DFT results

With PBEsol, we obtain for tetragonal barium peroxide [I4/mmm, #139] a magnetization M of 0.00 μB/atom.